At the r²SCAN+D3(BJ) level, Hf₃TiO₈ in No. 12 shows a static relative permittivity of 64.
At the PBEsol level, FePd₂Rh in No. 119 (at 4 GPa) (remark: without LO-TO splitting) shows a highest optical phonon frequency at Γ of 242 cm⁻¹.
According to MACE-MPA-0 (machine-learned potential), Ti2TaCu3 in P2/m has a bulk modulus K of 130 GPa.
According to PET-OMAD-S (machine-learned potential), ScAlN2 in Amm2 has a V/N of 10 Å3/atom.
According to r²SCAN+SOC, Li₃MoO₃F₃ in No. 146 ((0001) biaxial strain, ε = -2%) has a V/N of 10 Å3/atom.
According to r2SCAN, W₃Cr₅ in No. 123 (in the unit cell of V₃Cr₅) has an electronic density of states near the Fermi level (within about 0.2 eV) of 0.520 states/eV per atom.
At the PBEsol level, B1 aluminum nitride shows an ε∞ (isotropic average) of 5.170, a static refractive index n(0) averaged over directions of 2.274 and a Δn (ne − no) of 0.000. As measured, AlN (P63mc) has an electronic permittivity of 4.6. As measured, AlN (wurtzite, P63mc) has a refractive index of 2.15 (300 K, infrared).
According to HSE06, Mo3Pd in Pm-3n (on the lattice of Nb3Pd) has an electronic density of states near the Fermi level (within about 0.2 eV) of 0.849 states/eV per atom.
According to PET-OMat-S (machine-learned potential), ZrWSi in Pnma has an E_f of -0.6 eV per atom.
According to r2SCAN, Sn₃Pb₅O₁₂ in No. 1 has a highest zone-center phonon frequency of the computed cell of 624.6 cm⁻¹ and a Pb₂O₃–Sn₂O₃ mixing energy (P21/c endmembers as reference) of -74.20 meV per atom.
At the HSE06 level, chalcopyrite BeSiP₂ shows a calculated electronic band gap of 1.9 eV.
At the MACE-MPA-0 (machine-learned potential) level, YAgSSe in No. 166 shows an E_f of -1.3 eV per atom.
According to PET-OMAD-S+D3(BJ) (machine-learned potential), Li₆S₂Se in No. 139 has a V/N of 15 Å3/atom.
According to MACE-MPA-0 (machine-learned potential), LiHfPtIn in No. 216 (remark: without LO-TO splitting) has a highest optical phonon frequency at Γ of 366 cm⁻¹.
According to MS-B86bl, ZnCuAg₄ in No. 12 (remark: doubtful: it includes the strain energy of another functional's geometry) has an E_f of 0.0 eV per atom.
According to TPSS, InZn3GaSe6 in R3m (remark: doubtful: it includes the strain energy of another functional's geometry) has an E_f of -0.6 eV per atom.
At the HSE06 level, SbNO in No. 9 shows a calculated electronic band gap of 2.7 eV.
At the MACE-MPA-0 (machine-learned potential) level, ZrIr2Ga in P4/mmm shows an E_f of -0.7 eV per atom.
According to AM05, TaAl in No. 71 has a V/N of 17 Å3/atom.
According to LDA, Cu6SnGe in P-6m2 has an E_f of 0.0 eV per atom.
At the r2SCAN level, PdNiBi in P-62m (remark: doubtful) shows an electronic density of states near the Fermi level (within about 0.2 eV) of 0.447 states/eV per atom.
According to r2SCAN, RbLi₂Sb in No. 166 has an effective mass of electrons of 0.24 m0.
At the r2SCAN level, SrSiAsP in No. 24 shows an average distance between P and its 2 nearest neighbours of 2.257 Å.
At the PET-MAD-S 1.6 (machine-learned potential) level, La₇In in No. 225 (uniaxially strained by +4.5% along [110]) (remark: doubtful: this method may have relaxed the cell to another structure than the given one; without LO-TO splitting) shows a highest optical phonon frequency at Γ of 92 cm⁻¹.
According to r2SCAN, HgPbSn2Te4 in P2/m has an average distance from the Hg site to its 6 nearest neighbors of 3.170 Å.
According to PBEsol, Cs₃AuCl₂ in No. 139 has an effective mass of electrons of 0.43 m0.
According to PBEsol+SOC, YFe₂Si₂ in No. 139 has an electronic density of states near the Fermi level (within about 0.2 eV) of 0.951 states/eV per atom.
At the r2SCAN level, TaTiCN in No. 31 shows a ρ_calc of 10.20 g/cm³, an average nearest-neighbor distance of 2.148 Å, a unit-cell parameter a of 3.017 Å, a b lattice parameter of 5.256 Å, a c lattice constant of 5.231 Å and an average distance from the Ti site to its 6 nearest neighbors of 2.171 Å.
According to r2SCAN, thortveitite-type scandium pyrogermanate ((100) biaxial strain, ε = +3%) has a lowest zone-center optical phonon frequency (negative if imaginary) of -62.40 cm⁻¹, an ε∞ (isotropic average) of 3.582 and a static refractive index n(0) averaged over directions of 1.893. As measured, unstrained Sc2Ge2O7 (C2/m) has a refractive index of 1.847.
At the mBEEF level, CaAuAs in No. 109 (remark: doubtful) shows an energy per atom referenced to the P63mc structure of 68.27 meV per atom.
According to GW (G0W0 from HSE06), Sr₂CaO₃ in No. 164 has a calculated minimum direct band gap of 5.954 eV.
At the r2SCAN level, ScTiIn in No. 63 shows a total magnetic moment per atom of 0.7 μB per atom.